Calculated properties

Q: What does DFT-PBEsol give for hexagonal P1 Y1 Zn1 in P-6m2?
A: The electronic density of states near the Fermi level (within about 0.2 eV) is 0.133 states/eV per atom, the arithmetic mean of the Voigt and Reuss shear moduli is 56.81 GPa, the E_Hill is 142.8 GPa, the single-crystal elastic constant C11 is 172.3 GPa, the single-crystal elastic constant C12 is 78.04 GPa and the single-crystal elastic constant C13 is 63.80 GPa.

Q: What does DFT-PBEsol give for orthorhombic C1 Ge4 Si1 Sn2 in Fmm2 (under uniaxial strain of +2.4% in the [001] direction, other dimensions fixed)?
A: The electronic density of states near the Fermi level (within about 0.2 eV) is 0.065 states/eV per atom, the energy relative to the unstrained structure is 4.599 meV per atom and the uniaxial stress σ (positive in tension) is 2.772 GPa.

Q: What does optB88-vdW give for tetragonal Ge2 La1 Pd1 Si1 in I4mm?
A: The electronic density of states near the Fermi level (within about 0.2 eV) is 0.273 states/eV per atom.

Q: What does DFT-PBEsol give for Cd2B in P-3m1 (on the lattice of Mg2B)?
A: The electronic density of states near the Fermi level (within about 0.2 eV) is 0.306 states/eV per atom, the direction-averaged ω_p is 7.954 eV, the bare in-plane plasma frequency ω_p,ab is 8.317 eV, the Drude plasma frequency for light polarized along c is 7.173 eV, the orientation-averaged ρλ product is 9.370 10⁻¹⁶ Ω m² and the ab-plane ρ × λ is 8.628 10⁻¹⁶ Ω m².

Q: What does OFR2 give for rhombohedral Ga1 Hf2 N1 in R3m (under 2.5 GPa)?
A: The electronic density of states near the Fermi level (within about 0.2 eV) is 0.329 states/eV per atom and the average electron speed at the Fermi level is 5.367 10⁵ m/s.

Q: What does PBEsol+SOC give for LiRh2In in Fm-3m?
A: The electronic density of states near the Fermi level (within about 0.2 eV) is 0.839 states/eV per atom and the average electron speed at the Fermi level is 4.488 10⁵ m/s.

Task: estimate the HISS result for tetragonal Ca1 P1 Pd2 Sb1 in I4mm.
Answer: electronic density of states near the Fermi level (within about 0.2 eV) 0.286 states/eV per atom

Q: What does DFT-PBEsol give for monoclinic ordered K1.5Na0.5N2Br in Cm?
A: The electronic density of states near the Fermi level (within about 0.2 eV) is 0.558 states/eV per atom, the arithmetic mean of the Voigt and Reuss shear moduli is 8.78 GPa, the E_Hill is 22.58 GPa, the Poisson's ratio (Voigt–Reuss–Hill average) is 0.285, the longitudinal acoustic velocity (polycrystalline average) is 3.389 km s⁻¹ and the transverse elastic wave velocity in the polycrystal is 1.857 km s⁻¹.

Q: What does DFT-PBEsol give for orthorhombic molybdenum nickel boride in Immm?
A: The electronic density of states near the Fermi level (within about 0.2 eV) is 0.372 states/eV per atom, the direction-averaged ω_p is 3.341 eV and the orientation-averaged ρλ product is 16.81 10⁻¹⁶ Ω m².

Task: estimate the rev-vdW-DF2 result for hexagonal Mg3 Si2 Sr3 Zn1 in P-62m (fixed Sr3ZnAl3Si2 cell).
Answer: electronic density of states near the Fermi level (within about 0.2 eV) 0.661 states/eV per atom

Q: What does DFT-PBEsol give for tetragonal As1 Ca1 N1 Zn1 in P4/nmm?
A: The electronic density of states near the Fermi level (within about 0.2 eV) is 0.232 states/eV per atom.

Q: What does MS-B86bl give for tetragonal Ca1 Co1 Mn1 P2 in I-4m2?
A: The electronic density of states near the Fermi level (within about 0.2 eV) is 0.409 states/eV per atom.

Task: estimate the DFT (LDA) result for orthorhombic Mg1 N1 Zr3 in Pmmm (under 12 GPa).
Answer: electronic density of states near the Fermi level (within about 0.2 eV) 0.612 states/eV per atom

Q: What does DFT-HSE06 give for hexagonal As1 Pd1 Sr1 in P63/mmc?
A: The electronic density of states near the Fermi level (within about 0.2 eV) is 0.467 states/eV per atom.

Q: What does HSEsol give for body-centered cubic barium ((001) biaxial strain, ε_∥ = +3%, ε_⊥ = 0)?
A: The electronic density of states near the Fermi level (within about 0.2 eV) is 1.096 states/eV per atom, the average electron speed at the Fermi level is 4.133 10⁵ m/s, the energy relative to the unstrained structure is 7.108 meV per atom and the avg. in-plane stress (+ = tension) is 0.537 GPa.

Q: What does DFT-r2SCAN give for tetragonal Cu2 In1 Ni1 in I-4m2 (fixed NiAgCu2 cell)?
A: The electronic density of states near the Fermi level (within about 0.2 eV) is 0.409 states/eV per atom, the average electron speed at the Fermi level is 7.340 10⁵ m/s, the maximum local spin moment is 0.000 Bohr magnetons, the direction-averaged ω_p is 7.176 eV, the bare in-plane plasma frequency ω_p,ab is 6.630 eV and the Drude plasma frequency for light polarized along c is 8.160 eV.

Q: What does DFT (LDA) give for tetragonal Ca1 Ru1 Y2 in P4/mmm?
A: The electronic density of states near the Fermi level (within about 0.2 eV) is 0.770 states/eV per atom.

Task: estimate the DFT (LDA) result for trigonal Al2 Mo1 Ti3 in P-3m1.
Answer: electronic density of states near the Fermi level (within about 0.2 eV) 0.450 states/eV per atom

Q: What does DFT-PBEsol give for tetragonal Au1 Cu2 Zn1 in P4/mmm?
A: The electronic density of states near the Fermi level (within about 0.2 eV) is 0.307 states/eV per atom, the average electron speed at the Fermi level is 9.691 10⁵ m/s, the arithmetic mean of the Voigt and Reuss shear moduli is 45.32 GPa, the E_Hill is 124.0 GPa, the single-crystal elastic constant C11 is 191.9 GPa and the single-crystal elastic constant C12 is 135.7 GPa.

Task: estimate the TM result for hexagonal Sc1 Zr5 in P-62m.
Answer: electronic density of states near the Fermi level (within about 0.2 eV) 0.735 states/eV per atom

Task: estimate the r2SCAN+SOC result for tetragonal Ag2 Ca1 Ga1 Ge1 in I4mm (fixed SrAg2GaGe cell).
Answer: electronic density of states near the Fermi level (within about 0.2 eV) 0.381 states/eV per atom

Q: What does DFT (LDA) give for NaCl-type tin arsenide (under 4 GPa)?
A: The electronic density of states near the Fermi level (within about 0.2 eV) is 0.292 states/eV per atom and the average electron speed at the Fermi level is 15.80 10⁵ m/s.

Task: estimate the rev-vdW-DF2 result for hexagonal C2 Ge1 S1 Zr4 in P-6m2.
Answer: electronic density of states near the Fermi level (within about 0.2 eV) 0.345 states/eV per atom

Q: What does r2SCAN+SOC give for HfRuCoAl in F-43m?
A: The electronic density of states near the Fermi level (within about 0.2 eV) is 0.063 states/eV per atom.